## freestanding Hf$_{0.5}$Zr$_{0.5}$O$_{2}$ membrane with (011) faces and 8 cation layers, derived from the polar oIII polymorph (Pca2_1), polar axis c, Hf and Zr in alternate planes, at -3% biaxial strain, bare
one-shot HSE06 on r²SCAN+rVV10 orbitals and geometries results
remark: not checked against measurements; it may have no barrier to the lower form; only metastable; the k-mesh can miss a band edge
E$_{vac}$ − E$_{CBM}$(bulk) at the positive polar face: 1.49 eV
EA (bulk band edge, negative polar face): 2.95 eV

## I41/amd TiO$_{2}$ (anatase) as a freestanding (100) slab 8 cation layers thick, 2×1 cell, with 4 NH3 taken up on each face per 72 Å² cell
one-shot HSE06 on r²SCAN+rVV10 orbitals and geometries results
remark: not checked against measurements; sensitive to the arrangement of H; one-shot gaps come out too wide in this compound; the k-mesh can miss a band edge
EA (average of both surfaces): 1.35 eV
calculated energy band gap (counting any surface states): 4.22 eV

## free-standing TiO$_{2}$ in the rutile structure (P42/mnm, (110) slab, thickness = 6 cation layers), 2×1 cell, bare, doped with 2 Lu for Ti and 1 O vacancy per 38 Å² cell, dopants in the middle layers
one-shot HSE06 on r²SCAN+rVV10 orbitals and geometries results
remark: not checked against measurements; one-shot gaps come out too wide in this compound; the k-mesh can miss a band edge; 4f levels left out
E$_{vac}$ − E$_{CBM}$ at the surface with the higher vacuum level: 5.28 eV
EA (lower-vacuum-level face): 4.37 eV
calculated energy band gap (counting any surface states): 3.21 eV

## a free-standing (100) film of 6 cation layers cut from non-polar orthorhombic (Pbcn) ZrO2, indexed on a 5.0 × 5.6 × 5.2 Å cell, with 1 × (O replaced by 2 F) on each face per 29 Å² cell
HSE06 on r²SCAN+rVV10 geometries results
remark: not checked against measurements; the Pbcn crystal isn't quite a minimum; the k-mesh can miss a band edge
electron affinity measured from the bulk E$_{C}$ to the mean of the two surface vacuum levels: 3.62 eV

## a free-standing (11-20) film of 8 cation layers cut from hexagonal (P-3m1) La2O3, indexed on a 3.9 × 3.9 × 6.1 Å cell, with 4 H2O taken up on each face per 41 Å² cell
r²SCAN+rVV10 results
remark: not checked against measurements; some molecules are loosely bound and turn easily; sensitive to the arrangement of H; the k-mesh can miss a band edge
electron affinity E$_{ea}$ of the termination with the higher vacuum energy, using the bulk conduction band edge: 1.42 eV
bulk-referenced electron affinity (lower-vacuum-level side): 1.23 eV

## t-HfO$_{2}$ (112) slab in vacuum (P42/nmc, 8 cation layers), indexed on a 3.6 × 3.6 × 5.2 Å cell, at +3% biaxial strain, bare
r²SCAN+rVV10 results
remark: not checked against measurements; it may have no barrier to the lower form; only metastable; the k-mesh can miss a band edge
electron affinity measured from the bulk E$_{C}$ to the mean of the two surface vacuum levels: 1.29 eV

## free-standing TiO$_{2}$ in the rutile structure (P42/mnm, (110) slab, thickness = 6 cation layers), 2×1 cell, bare, doped with 1 La for Ti and 1 interstitial H per 38 Å² cell, dopants in the middle layers
one-shot HSE06 on r²SCAN+rVV10 orbitals and geometries results
remark: not checked against measurements; one-shot gaps come out too wide in this compound; the k-mesh can miss a band edge
E$_{vac}$ − E$_{CBM}$ at the surface with the higher vacuum level: 5.83 eV
EA (lower-vacuum-level face): 4.04 eV
calculated energy band gap (counting any surface states): 2.64 eV

## I41/amd TiO$_{2}$ (anatase) as a freestanding (101) slab 6 cation layers thick, 2×1 cell, bare, doped with 1 Be for Ti and 1 O vacancy per 39 Å² cell, dopants in the outermost cation layer
one-shot HSE06 on r²SCAN+rVV10 orbitals and geometries results
remark: not checked against measurements; one-shot gaps come out too wide in this compound; the k-mesh can miss a band edge
electron affinity of the surface near the dopants: 4.37 eV
electron affinity χ on the far side of the film: 4.24 eV
calculated energy band gap (counting any surface states): 3.95 eV